Computed values

r2SCAN molecular dynamics run on hydroxylated m-HfO2 (-111) with 2.3/nm² terminal OH and 2.3/nm² bridging OH, subsequently modified by replacing OH with F (3.1/nm²), recoil ejection of HfF2 from the surface, outward normal recoil on the HfF2 moiety as a whole, bridging ligands shared with neighbours included, surface coordination 5 Hf-O/1 F-Hf, Hf 1.85 Å down from the highest atom, 1.31 nm² surface cell, 0 K (remark: not checked against measurements; may be off, as the trajectory didn't conserve energy well; a weaker kick sends it skimming sideways, and might free it in the end; the threshold for a recoil of one of its atoms alone could be quite different) finished: threshold recoil energy (at which the Hf leaves as HfF2O) = 17.0 eV
PBEsol ΔSCF on r2SCAN geometries run on monoclinic HfO2(010) slab contacted on both sides by TiN(001), with a surplus of 7.5 O atoms nm⁻², Ti atom (bonded to 5 N at 2.08 to 2.17 Å and 1 O at 2.09 Å; bonded to the added O; 4.4 Å into the electrode from the electrode's other outer plane) at interstitial O (2.4 Å into the electrode from the electrode's outer plane) in a stack (remark: atoms' shifts narrowly missed their lab check; one small model of the interface; includes a wider rearrangement of the stack) finished: core-level Ti 2p binding-energy shift (relative to the same atom without the defect) = 0.11 eV, initial-state part of the Ti 2p shift (relative to the same atom without the defect) = 0.18 eV, final-state (screening) part of the Ti 2p shift (relative to the same atom without the defect) = -0.07 eV
ωB97M-V//ωB97X-D3(BJ) run on protolytic cleavage of a ligand from RuF5 by HN(CH3)2 yielding Ru(N(CH3)2)F4 and HF in the gas phase (remark: this method missed its lab check on activation energies; spin-contaminated) finished: activation enthalpy at 298 K (from separated reactants, doublet path) = -50.1 kJ/mol
DD-RSH-CAM run on zircon-type HfSiO4, Ag-on-Si substitution finished: zero phonon line (electron capture at charge -1) = 5.21 eV, relaxation energy (electron capture at charge -1) = 1.00 eV, mean phonon energy (electron capture at charge -1) = 89 meV, lower bound on the Huang Rhys factor (electron capture at charge -1) = 11.2, classical barrier to nonradiative capture (electron capture at charge -1) = 4.45 eV, emission peak if radiative (electron capture at charge -1) = 4.21 eV
LAK on r2SCAN geometries run on amorphous In-Ga-Zn oxide (In:Ga:Zn = 2:1:3), O atom (bonded to 3 In and 1 Zn; 1.74 Å from the defect) at an O vacancy holding two H (charge +2; as one H on metal and a hydroxyl; the missing O was bonded to 2 In and 2 Zn; nearest metals In at 2.1 Å, In at 2.2 Å, Zn at 2.6 Å, Zn at 3.1 Å and Zn at 3.2 Å) (remark: such values missed their lab check; a learned potential made the glass) finished: quadrupole coupling C_Q of ¹⁷O = -1.33 MHz
r2SCAN run on cubic Co (space group Fm-3m), Ti-O pair (Ti on Co's site and interstitial O), 108-site supercell, 3.96 Å separation, 1 shared host neighbour, O coordinated by 6 Co, antiparallel moments (remark: not checked against measurements; r2SCAN overstates cobalt's moment) finished: binding energy (positive if they attract) = -0.020 eV
PBEsol run on wurtzite AlN co-doped with Mg (8.33% of cation sites) and Zr (8.33% of cation sites), (0001) film, equibiaxial strain -1%, one SQS realization (Al40Mg4Zr4N48), lowest unconstrained path found for polarization switching in 48 f.u. (remark: not checked against measurements) finished: switching barrier = 81.6 meV per formula unit
HSE06 on r2SCAN geometries run on interstitial W in organosilicate glass (SiCOH), CH3/Si = 1/3, Fermi level at the middle of the band gap (remark: not checked against measurements; the glass is a bond-switching model; a higher charge may be more stable; no lower charge was tried) finished: most stable charge state = 0.00 e
r2SCAN run on diamond-cubic Ge (space group Fd-3m), complex formed by substitutional Ga and the Li interstitial, at the measured lattice, charge 0, C3v symmetry, local vibrational mode: the highest of 2, mainly a stretch of Ga-Li finished: share of the mode's kinetic energy (on the defect's Li) = 0.80, share of the mode's kinetic energy (on a Ga 2.49 Å from the defect's Li) = 0.12, angle of the motion from a ⟨111⟩ direction (for the defect's Li) = 2 degrees
r2SCAN run on a-InGaZnO (In:Ga:Zn = 2:1:2), Zn atom (neighbours O at 1.87, 1.94 and 2.01 Å; H at 1.62 Å; nearest metal Zn at 2.70 Å; 1.62 Å from the defect) at an O vacancy holding two H (charge 0; as two H on metals; the missing O was bonded to 2 In and 1 Zn; nearest metals Zn at 2.0 Å, In at 2.1 Å, Zn at 2.9 Å, In at 3.1 Å and Zn at 3.4 Å) (remark: such values missed their lab check; a learned potential made the glass; includes a lasting rearrangement of the glass) finished: quadrupole coupling C_Q of ⁶⁷Zn = 12.1 MHz, field-gradient asymmetry η = 0.17
binary-encounter-Bethe (BEB) theory on G0W0 levels//ωB97X-D3(BJ) run on gaseous WO(NH2), name: amidooxotungsten (remark: not checked against measurements) finished: electron-impact ionization rate coefficient (Maxwellian electrons, kT = 2 eV) = 5.7e-16 m³/s, electron-impact ionization rate coefficient (Maxwellian electrons, kT = 3 eV) = 3.6e-15 m³/s, electron-impact ionization rate coefficient (Maxwellian electrons, kT = 5 eV) = 1.9e-14 m³/s, electron-impact ionization rate coefficient (Maxwellian electrons, kT = 10 eV) = 8.1e-14 m³/s
HSE06 + one-dimensional multiphonon theory run on anatase TiO2 (space group I41/amd), Co on Ti's site, net spin 4 μB at charge -1 and 3 μB at charge -2 (remark: the host also self-traps holes; from an extrapolated curve; other routes probably dominate; such values missed their lab check badly, and real capture can be far faster) finished: direct multiphonon capture cross-section at 300 K (hole capture at charge -2) = 5.8e-20 cm², direct multiphonon capture cross-section at 150 K (hole capture at charge -2) = 3.5e-20 cm², direct multiphonon capture cross-section at 450 K (hole capture at charge -2) = 1.8e-19 cm², direct multiphonon capture coefficient at 300 K (hole capture at charge -2) = 5.6e-13 cm³/s, activation energy of the capture cross-section near 300 K (hole capture at charge -2) = 0.05 eV